(110)-oriented ScV4Ru5 surface (P4/mmm), 8.5 Å film by HSE06 hybrid DFT → calculated energy band gap 0.00 eV
NiAlPb (F-43m) by EAM (force field) → atomic volume 21.8 A^3/atom
LiCo6Ge6 (P-31m), Al_{Ge} center (site 3 of 3), 1 in 18 by HSE06 hybrid DFT → near-Fermi-level density of states (DOS, window half-width ≈ 0.4 eV) 0.278 states/eV per atom
MoRu2Si (P4/mmm), neutral Mo vacancy, 32-atom cell by r2SCAN meta-GGA → near-Fermi-level density of states (DOS, window half-width ≈ 0.4 eV) 0.561 states/eV per atom
(101)-oriented Sc4TiIr5 surface (P4/mmm), 12.2 Å film by DFT-LDA → WF 3.04 eV
(100)-oriented BaSrSi surface (Pnma), 8.4 Å film by BLYP → WF 1.79 eV
Sn2Si6C7Ge (Cm), V_{C}^{×} center (site 4 of 7), 32-atom cell, from the pure elements by HSE06 hybrid DFT (remark: doubtful: it includes the strain energy of another functional's geometry) → E_form 1.00 eV
Ca2Zn3Al (P63/mmc) by r2SCAN meta-GGA → atomic volume 19.9 A^3/atom
Pb4AsI5 (C2/m), (100) surface, 9.6 Å film by HSE06 hybrid DFT → CBM depth below vacuum 3.86 eV
Hf2NiAl3 (P63/mmc), neutral Al-on-Ni antisite, 36-atom cell, from the pure elements by AM05 (remark: doubtful: it includes the strain energy of another functional's geometry) → E_form 0.36 eV
WTiMo2Se7S (P1), far pair by r2SCAN+D3(BJ) (remark: doubtful: the reference from which the result counts may be unsound) → energy of the pair relative to the two isolated defects 0.112 eV
NaBH3 (P-1), V_{H}^{×} center (site 3 of 3), 60-atom cell by DFT (PBEsol) (remark: doubtful) → calculated largest gap near E_F 1.819 eV
IrNiO4, (010) film, about 12 Å thick ({110} on the underlying tetragonal axes) by PBEsol+DMFT → highest long-lived on-site d-electron moment in the paramagnetic (PM) phase 1.320 μB, largest equal-time local magnetic moment of any d shell 1.630 μB
BaSr2Ga2Si2, (010)-cut slab, about 12 Å thick (on the ordered crystal's own axes) by DFT (PBEsol) → WF 3.35 eV
(100)-oriented Pd2Cu2InSn surface (I4mm), 5.6 Å film by BEEF-vdW → WF 4.52 eV
(010)-oriented Co2PtNi4 surface (Imm2), 7.0 Å film by r2SCAN meta-GGA → WF 4.73 eV